Calculated properties

Calculations on a Ga atom (bonded to 5 O; 3.66 Å from the defect) at interstitial H (charge -1; as H on metal; nearest metals Ga at 1.5 Å, Ga at 3.0 Å, Ga at 3.0 Å, Ga at 3.2 Å and Ga at 3.3 Å) in amorphous InGaO_x (In/Ga = 1/5) with r²SCAN (remark: not checked against measurements; a learned potential made the glass; usually not the lowest form at this charge; without the cell's charged background, about 0.2 eV higher per unit of positive charge; with the core hole its sign may differ) yield an initial-state Ga 1s binding-energy shift (relative to its element's mean in the defect-free film) of 0.05 eV and an initial-state Ga 1s binding-energy shift (relative to the same atom without the defect) of -0.11 eV.
Calculations on a Ga atom (bonded to 4 O; to 5 O without the defect; 3.33 Å from the defect) at interstitial H (charge +1; as a hydroxyl; nearest metals Ga at 2.4 Å, Ga at 2.5 Å, Ga at 2.5 Å, Zn at 3.0 Å and Ga at 3.1 Å) in amorphous GaZnO_x (Ga/Zn = 5/1) with r²SCAN (remark: not checked against measurements; a learned potential made the glass; without the cell's charged background, about 0.2 eV higher per unit of positive charge; with the core hole its sign may differ) yield an initial-state Ga 1s binding-energy shift (relative to its element's mean in the defect-free film) of 0.23 eV and an initial-state Ga 1s binding-energy shift (relative to the same atom without the defect) of 0.21 eV.
Calculations on a Ga atom (bonded to 4 O; 2.21 Å from the defect) at an O vacancy (charge 0; the missing O was bonded to 3 Ga; nearest metals Ga at 2.2 Å, Ga at 2.3 Å, Ga at 2.3 Å, Zn at 2.8 Å and Ga at 3.1 Å) in amorphous In-Ga-Zn-O (In:Ga:Zn = 1:4:1) with r²SCAN (remark: not checked against measurements; a learned potential made the glass; includes a lasting rearrangement of the glass; with the core hole its sign may differ) yield an initial-state Ga 1s binding-energy shift (relative to its element's mean in the defect-free film) of 0.35 eV and an initial-state Ga 1s binding-energy shift (relative to the same atom without the defect) of -0.02 eV.
Calculations on a Ga atom (bonded to 4 O; 3.32 Å from the defect) at interstitial H (charge -1; as a hydroxyl; nearest metals In at 2.4 Å, In at 2.5 Å, In at 2.5 Å, In at 2.9 Å and Ga at 3.2 Å) in amorphous InGaO_x (In/Ga = 2/1) with r²SCAN (remark: not checked against measurements; a learned potential made the glass; it may ionize in a larger cell; metals trap two of the electrons, and in HSE06 such forms are almost never as stable as charge +1; includes a lasting rearrangement of the glass; without the cell's charged background, about 0.2 eV higher per unit of positive charge; with the core hole its sign may differ) yield an initial-state Ga 1s binding-energy shift (relative to its element's mean in the defect-free film) of 0.22 eV and an initial-state Ga 1s binding-energy shift (relative to the same atom without the defect) of 0.25 eV.
Calculations on a Ga atom (bonded to 5 O; 3.72 Å from the defect) at interstitial H (charge -1; as a hydroxyl; nearest metals Ga at 2.5 Å, In at 2.6 Å, In at 2.7 Å, Zn at 2.8 Å and In at 2.8 Å) in amorphous In-Ga-Zn oxide (In:Ga:Zn = 3:1:1) with r²SCAN (remark: not checked against measurements; a learned potential made the glass; it may ionize in a larger cell; metals trap two of the electrons, and in HSE06 such forms are almost never as stable as charge +1; without the cell's charged background, about 0.2 eV higher per unit of positive charge; with the core hole its sign may differ) yield an initial-state Ga 1s binding-energy shift (relative to its element's mean in the defect-free film) of -0.03 eV and an initial-state Ga 1s binding-energy shift (relative to the same atom without the defect) of 0.07 eV.
With r²SCAN, we obtain for a Ga atom (bonded to 4 O; 3.00 Å from the defect) at an O vacancy holding one H (charge +1; as H on metal; the missing O was bonded to 1 In, 2 Ga and 1 Zn; nearest metals Ga at 1.8 Å, Zn at 2.2 Å, In at 2.4 Å, Ga at 3.1 Å and Zn at 3.5 Å) in amorphous In-Ga-Zn oxide (In:Ga:Zn = 2:3:1) (remark: not checked against measurements; a learned potential made the glass; includes a lasting rearrangement of the glass; without the cell's charged background, about 0.2 eV higher per unit of positive charge; with the core hole its sign may differ) an initial-state Ga 1s binding-energy shift (relative to its element's mean in the defect-free film) of 0.17 eV and an initial-state Ga 1s binding-energy shift (relative to the same atom without the defect) of 0.17 eV.
Calculations on a Ga atom (bonded to 5 O; 3.22 Å from the defect) at an O vacancy (charge +2; the missing O was bonded to 2 In and 1 Ga; nearest metals In at 2.1 Å, In at 2.7 Å, Ga at 3.0 Å, Ga at 3.0 Å and Ga at 3.2 Å) in amorphous InGaO_x (In/Ga = 1/1) with r²SCAN (remark: not checked against measurements; a learned potential made the glass; includes a lasting rearrangement of the glass; without the cell's charged background, about 0.2 eV higher per unit of positive charge; with the core hole its sign may differ) yield an initial-state Ga 1s binding-energy shift (relative to its element's mean in the defect-free film) of -0.40 eV and an initial-state Ga 1s binding-energy shift (relative to the same atom without the defect) of 0.07 eV.
Calculations on a Ga atom (bonded to 4 O; 3.93 Å from the defect) at an O vacancy holding two H (charge 0; as two H on metals; the missing O was bonded to 4 Zn; nearest metals Zn at 1.6 Å, Zn at 1.8 Å, Zn at 2.3 Å, Zn at 2.6 Å and Zn at 3.4 Å) in amorphous GaZnO_x (Ga/Zn = 1/2) with r²SCAN (remark: not checked against measurements; a learned potential made the glass; with the core hole its sign may differ) yield an initial-state Ga 1s binding-energy shift (relative to its element's mean in the defect-free film) of -0.14 eV and an initial-state Ga 1s binding-energy shift (relative to the same atom without the defect) of 0.24 eV.